At the DFT-PBEsol level, a two-dimensional crystal of MoReW$_{2}$O$_{8}$ shows a work function Φ of 4.9 eV.